r2SCAN on r2SCAN+rVV10 geometries run on gaseous dicobalt octacarbonyl (Co2(CO)8), C atom (bonded to O and 2 Co; one of 2 alike), single molecule in vacuum finished: ground-state QTAIM charge of C = 0.88 e, final-state partial charge on C from Bader analysis, including the charge of the core hole = 0.24 e
r2SCAN on r2SCAN+rVV10 geometries run on uncovered (111) face of CoSi2 with a terminal silicon–cobalt–silicon trilayer, C atom (bonded to 3 H and N; C-N 1.49 Å; one of 5 alike) of intact adsorbed Al(NMe2)3, 0.91 nm⁻² coverage finished: ground-state QTAIM charge of C = 0.28 e, final-state partial charge on C from Bader analysis, including the charge of the core hole = -0.82 e, adsorbate Bader electron gain in the core-hole state (overstates charge transfer) = 0.40, full span of initial-state C 1s XPS shifts within the set of like atoms (highest − lowest) = 0.40 eV
r2SCAN on r2SCAN+rVV10 geometries run on bare diamond(100), with symmetric dimers (2×1), surface C atom (bonded to 3 C, and to Si of the adsorbate; 0.2 Å above the adsorbate-free surface's top heavy atom) beside reacted SiMe3Cl (split into C2H6ClSi (on C) and CH3 (on C)), 0.99 nm⁻² coverage (remark: other products may be lower) finished: ground-state QTAIM charge of C = -0.62 e, final-state partial charge on C from Bader analysis, including the charge of the core hole = -1.15 e
r2SCAN on r2SCAN+rVV10 geometries run on hexagonal La2O3(0001) hydroxylated to 10.0 OH groups/nm², C atom (in C4H10AlO; bonded to H, O and 2 C) of the adsorbed product of the step O-H* + AlMe2(OiPr) → O-AlMe(OiPr)* + CH4, 0.83 nm⁻² coverage (remark: one of several forms of this termination; the surface is metastable, as it has a lower form; the product may have lower forms; a little less sure, as it converged slowly) finished: final-state partial charge on C from Bader analysis, including the charge of the core hole = -0.54 e, adsorbate Bader electron gain in the core-hole state (overstates charge transfer) = 0.11
r2SCAN on r2SCAN+rVV10 geometries run on clean m-HfO2(001), C atom (in C4F4; bonded to 2 F and C, and to O of the surface) of reacted hexafluorobutadiene (split into C4F4 (on Hf and O) and 2 × F (on Hf)), 0.95 nm⁻² coverage (remark: the surface is metastable, as it has a lower form; other products may be lower; less sure, as electrons probably drifted into a level that the hole pulls down) finished: final-state partial charge on C from Bader analysis, including the charge of the core hole = 0.59 e, adsorbate Bader electron gain in the core-hole state (overstates charge transfer) = 0.87
r2SCAN on r2SCAN+rVV10 geometries run on bare Ti(0001), C atom (in C4MoO4; bonded to O and Mo) of reacted Mo(CO)6 (split into C4MoO4 (on Ti), C (on Ti), O (on Ti) and CO (on Ti)), coverage 0.84 per nm² (remark: other products may be lower) finished: ground-state QTAIM charge of C = 0.85 e, final-state partial charge on C from Bader analysis, including the charge of the core hole = 0.20 e, adsorbate Bader electron gain in the core-hole state (overstates charge transfer) = 0.94
r2SCAN on r2SCAN+rVV10 geometries run on amorphous SiO2 with 4.1 OH per nm², C atom (in C3H7O2V; bonded to H, O and 2 C) of the adsorbed product of the step O-H* + O-VO(OiPr)2* → (O)2VO(OiPr)* + iPrOH (earlier: VO(OiPr)3 binds at O-H and loses OiPr as iPrOH), coverage 0.69 per nm² (remark: one small patch, and a learned potential made the glass; the surface is metastable, as it has a lower form; the product may have lower forms) finished: ground-state QTAIM charge of C = 0.43 e, final-state partial charge on C from Bader analysis, including the charge of the core hole = -0.57 e, adsorbate Bader electron gain in the core-hole state (overstates charge transfer) = 0.19
DFT (r2SCAN) run on amorphous SiO2 between Mo(110) electrodes with 1.8 more O per nm², added C atom (bonded to 1 Si at 1.84 Å and 3 Mo at 2.09 to 2.20 Å; 1.4 Å outside the electrode's outer plane) at C on O's site (1.4 Å outside the electrode's outer plane) in a stack (remark: one small model of the interface; the stack has a lower, rebuilt form) finished: ground-state QTAIM charge of C = -1.84 e
DFT (r2SCAN) run on 4H-silicon carbide [P63mc, hexagonal], complex of a Ga substitutional on Si and a F substitutional on C, 4H, q = +2, Si site with 4 C at 1.89–1.90 Å and C site with 4 Si at 1.89 Å finished: 2-atom average of the C net atomic charge (Bader) at 3.2 Å from the defect center = -2.76 e, Bader effective charge of an individual C atom at a distance of 3.3 Å from the defect center = -2.78 e, Bader effective charge of an individual C atom at a distance of 3.4 Å from the defect center = -2.78 e, 2-atom average of the Si net atomic charge (Bader) at 3.6 Å from the defect center = 2.79 e, 2-atom average of the Si net atomic charge (Bader) at 3.9 Å from the defect center = 2.76 e, 2-atom average of the C net atomic charge (Bader) at 3.9 Å from the defect center = -2.77 e
r2SCAN on r2SCAN+rVV10 geometries run on bare cubic TaN(100), distorted, C atom (in C2H6N; bonded to 3 H and N; one of 2 alike) of reacted Sn(NMe2)4 (split into C6H18N3Sn (on Ta) and C2H6N (on Ta)), coverage 0.65 per nm² (remark: the thin slab distorts; the surface is metastable, as it has a lower form; other products may be lower) finished: ground-state QTAIM charge of C = 0.37 e, final-state partial charge on C from Bader analysis, including the charge of the core hole = -0.75 e, adsorbate Bader electron gain in the core-hole state (overstates charge transfer) = 0.48, full span of initial-state C 1s XPS shifts within the set of like atoms (highest − lowest) = 0.13 eV
r2SCAN on r2SCAN+rVV10 geometries run on Pt(111) with a quarter monolayer of O adsorbed at fcc hollows in a (2×2) pattern, C atom (in C5H4N; bonded to H and 2 C; 3.7 Å above the adsorbate-free surface's top heavy atom) of reacted pyridine (split into C5H4N (on O and Pt) and H (on Pt)), 0.94 nm⁻² coverage (remark: other products may be lower) finished: ground-state QTAIM charge of C = -0.04 e, final-state partial charge on C from Bader analysis, including the charge of the core hole = -1.27 e, adsorbate Bader electron gain in the core-hole state (overstates charge transfer) = 0.68
r2SCAN on r2SCAN+rVV10 geometries run on Ru(0001) surface with a 1/4 ML p(2×2) oxygen adlayer in hcp hollow sites, C atom (in C4H11NSi; bonded to 2 H, N and C; one of 2 alike) of reacted SiH3(NEt2) (split into C4H11NSi (on O and Ru) and 2 × H (on Ru)), 0.99 nm⁻² coverage (remark: other products may be lower) finished: ground-state QTAIM charge of C = 0.29 e, final-state partial charge on C from Bader analysis, including the charge of the core hole = -0.76 e, adsorbate Bader electron gain in the core-hole state (overstates charge transfer) = 0.48, full span of initial-state C 1s XPS shifts within the set of like atoms (highest − lowest) = 0.12 eV
r2SCAN on r2SCAN+rVV10 geometries run on Ge(100)-(2×1), with one OH and one H on each dimer, and every OH on the same side of the row, C atom (in C2H4; bonded to 2 H and C, and to Ge of the surface; one of 2 alike) of reacted C2H4 (inserted into a surface Ge-Ge bond), coverage 0.78 per nm² (remark: other products may be lower) finished: ground-state QTAIM charge of C = -0.26 e, final-state partial charge on C from Bader analysis, including the charge of the core hole = -1.18 e, adsorbate Bader electron gain in the core-hole state (overstates charge transfer) = 0.59, full span of initial-state C 1s XPS shifts within the set of like atoms (highest − lowest) = 0.06 eV
r2SCAN on r2SCAN+rVV10 geometries run on clean (1-102)-oriented α-Al2O3 surface, C atom (bonded to H, N and C; one of 2 alike) of intact adsorbed pyridine, 0.82 nm⁻² coverage (remark: less sure, as electrons probably drifted into a level that the hole pulls down) finished: final-state partial charge on C from Bader analysis, including the charge of the core hole = -0.72 e, adsorbate Bader electron gain in the core-hole state (overstates charge transfer) = 0.15
r2SCAN on r2SCAN+rVV10 geometries run on clean m-ZrO2(-111), C atom (bonded to H and 2 C; one of 4 alike) of intact adsorbed benzotriazole, 0.75 nm⁻² coverage finished: ground-state QTAIM charge of C = -0.04 e, final-state partial charge on C from Bader analysis, including the charge of the core hole = -1.21 e, adsorbate Bader electron gain in the core-hole state (overstates charge transfer) = 0.14, full span of initial-state C 1s XPS shifts within the set of like atoms (highest − lowest) = 0.27 eV
DFT (r2SCAN) run on an extra C atom in amorphous Ta50N32O18, in one cell, at the most stable site, with nearby atoms Ta 2.18, Ta 2.19, Ta 2.21, Ta 2.27, Ta 2.27, Ta 2.35 Å away (remark: a most stable site has a host atom moved to another place, and a lower one may have been missed; a learned potential made the glass) finished: q_Bader(C) = -1.85 e, approximate partial volume of C = -0.2 Å³, max. host atom displacement (N moves most) = 3.05 Å
r2SCAN on r2SCAN+rVV10 geometries run on pristine Cu(100), C atom (bonded to H, O and 2 C) of intact adsorbed iPrOH, 0.99 nm⁻² coverage finished: ground-state QTAIM charge of C = 0.45 e, final-state partial charge on C from Bader analysis, including the charge of the core hole = -0.64 e, adsorbate Bader electron gain in the core-hole state (overstates charge transfer) = 0.43
DFT (r2SCAN) run on NiSi2 [Fm-3m], C trapped at a vacancy of Ni, C next to 4 Si finished: C Bader charge = -2.54 e, carbon atomic volume V from Bader partitioning = 14.8 Å³
r2SCAN on r2SCAN+rVV10 geometries run on pristine W(110), C atom (bonded to 3 C, and to W of the surface) of intact adsorbed benzaldehyde, 0.88 nm⁻² coverage finished: ground-state QTAIM charge of C = -0.19 e, final-state partial charge on C from Bader analysis, including the charge of the core hole = -1.26 e, adsorbate Bader electron gain in the core-hole state (overstates charge transfer) = 0.89
r2SCAN on r2SCAN+rVV10 geometries run on pristine Ta(110), C atom (in C3H9Si; bonded to 3 H and Si) of the adsorbed product of the step SiHMe3 → SiMe3* + H*, 0.81 nm⁻² coverage (remark: the product may have lower forms) finished: ground-state QTAIM charge of C = -0.74 e, final-state partial charge on C from Bader analysis, including the charge of the core hole = -1.41 e, adsorbate Bader electron gain in the core-hole state (overstates charge transfer) = 0.54
r2SCAN on r2SCAN+rVV10 geometries run on amorphous Si3N4 (NH2: 4.3 nm⁻², NH: 4.3 nm⁻²), C atom (in C11H20O2; bonded to 4 C; C-C 1.52 to 1.54 Å) of reacted 2,2,6,6-tetramethyl-3,5-heptanedione (enol) (inserted into a surface Si-N bond), 0.43 nm⁻² coverage (remark: one small patch, and a learned potential made the glass; the surface is metastable, as it has a lower form; other products may be lower) finished: ground-state QTAIM charge of C = 0.12 e, final-state partial charge on C from Bader analysis, including the charge of the core hole = -0.99 e, adsorbate Bader electron gain in the core-hole state (overstates charge transfer) = 0.11
r2SCAN on r2SCAN+rVV10 geometries run on bare (010) surface of NiSi (space group Pnma, b < a and b < c), C atom (bonded to 3 H and Al) of intact adsorbed AlMeCl2, 0.89 nm⁻² coverage (remark: the thin slab distorts; the surface is metastable, as it has a lower form; at best metastable, as a reacted form is lower) finished: ground-state QTAIM charge of C = -0.71 e
r2SCAN on r2SCAN+rVV10 geometries run on p(2×1)-O/Mo(110) (0.5 ML, threefold hollow), C atom (in C4H10N; bonded to 3 H and C; C-C 1.51 Å) of reacted Hf(NEt2)4 (split into C12H30HfN3 (on O) and C4H10N (on Mo)), 0.55 nm⁻² coverage (remark: other products may be lower) finished: ground-state QTAIM charge of C = 0.02 e, final-state partial charge on C from Bader analysis, including the charge of the core hole = -1.12 e, adsorbate Bader electron gain in the core-hole state (overstates charge transfer) = 0.45
r2SCAN on r2SCAN+rVV10 geometries run on bare anatase TiO2(101), C atom (bonded to 3 H and N; one of 2 alike) of intact adsorbed HNMe2, coverage 0.86 per nm² finished: ground-state QTAIM charge of C = 0.37 e, final-state partial charge on C from Bader analysis, including the charge of the core hole = -0.79 e, adsorbate Bader electron gain in the core-hole state (overstates charge transfer) = 0.12
r2SCAN on r2SCAN+rVV10 geometries run on bare TiN(100), C atom (in C6H14N; bonded to H, N and 2 C; one of 2 alike) of the adsorbed product of the step SiH3* → SiH2* + H* (earlier: SiH3(NiPr2) dissociates at its bond to NiPr2), coverage 0.86 per nm² (remark: the product may have lower forms; the hole is probably overscreened in this small cell) finished: final-state partial charge on C from Bader analysis, including the charge of the core hole = -0.69 e, adsorbate Bader electron gain in the core-hole state (overstates charge transfer) = 0.46
DFT (r2SCAN) run on ZB gallium arsenide, complex of a Si substitutional on Ga and a C substitutional on As, charge 0, atom: C with 1 Si at 1.90 Å and 3 Ga at 2.10 Å, part of the defect finished: C Bader charge q (ground state) = -1.63 e
r2SCAN on r2SCAN+rVV10 geometries run on p(2×2) asymmetric-dimer phase of clean Si0.5Ge0.5(100), C atom (bonded to 2 H, C and S) of intact adsorbed EtSH, 0.82 nm⁻² coverage (remark: one random arrangement of the alloy) finished: ground-state QTAIM charge of C = -0.09 e
r2SCAN on r2SCAN+rVV10 geometries run on fluorinated ZnO(10-10) (wurtzite) with F at 11.9 per nm², C atom (bonded to 2 H, O and C) of intact adsorbed EtOH, 0.75 nm⁻² coverage (remark: the surface is metastable, as it has a lower form) finished: ground-state QTAIM charge of C = 0.40 e, final-state partial charge on C from Bader analysis, including the charge of the core hole = -0.59 e, adsorbate Bader electron gain in the core-hole state (overstates charge transfer) = 0.13
r2SCAN on r2SCAN+rVV10 geometries run on pristine Al(111), C atom (bonded to H, 2 C and Zr; one of 5 alike) of intact adsorbed ZrCp(NMe2)3, 0.91 nm⁻² coverage (remark: partly dissociated, with a bond stretched by over 18%) finished: ground-state QTAIM charge of C = -0.16 e, final-state partial charge on C from Bader analysis, including the charge of the core hole = -1.31 e, adsorbate Bader electron gain in the core-hole state (overstates charge transfer) = 0.79, full span of initial-state C 1s XPS shifts within the set of like atoms (highest − lowest) = 0.10 eV
r2SCAN on r2SCAN+rVV10 geometries run on pristine Ir(111), C atom (bonded to 3 H and C; one of 3 alike) of intact adsorbed tBuOH, 0.98 nm⁻² coverage finished: ground-state QTAIM charge of C = 0.01 e, final-state partial charge on C from Bader analysis, including the charge of the core hole = -1.12 e, adsorbate Bader electron gain in the core-hole state (overstates charge transfer) = 0.30, full span of initial-state C 1s XPS shifts within the set of like atoms (highest − lowest) = 0.25 eV
r2SCAN on r2SCAN+rVV10 geometries run on hydroxylated bixbyite Y2O3(111) surface with 3.1 bridging OH groups per nm², C atom (in C2H3O2; bonded to 3 H and C) of reacted acetic acid (split into C2H3O2 (on Y) and H (on O)), 0.52 nm⁻² coverage (remark: other products may be lower) finished: ground-state QTAIM charge of C = -0.02 e, final-state partial charge on C from Bader analysis, including the charge of the core hole = -1.10 e, adsorbate Bader electron gain in the core-hole state (overstates charge transfer) = 0.10
r2SCAN on r2SCAN+rVV10 geometries run on clean GaN(10-10) surface, C atom (bonded to O and Co, and to N of the surface) of intact adsorbed CoCp(CO)2, 1.01 nm⁻² coverage finished: ground-state QTAIM charge of C = 1.19 e